First-principles data

Compound & System & Method & Energy of the slab's highest occupied state with respect to vacuum after reaction and desorption of any gaseous byproduct [eV] & E$_{LUMO}$ − E$_{vac}$ of the slab after reaction, with any gaseous byproduct removed [eV] & Outward dipole moment change Δμ per cell after the reaction step, relative to the surface before it, excluding any gas-phase product [e Å] \\
\hline
SiO$_{2}$(101) (α-cristobalite, 4.9 single silanols/nm²) & reaction O-Ti(OtBu)3* + H2O → O-Ti(OH)(OtBu)2* + tBuOH (co-reactant's ligand exchange; following O-H* + Ti(OtBu)4 → O-Ti(OtBu)3* + tBuOH; the grafted Ti is bonded to one O of the surface), periodic cell with a 1.63 nm² cross section & r²SCAN+rVV10 & -6.86 & -2.30 & -0.14 \\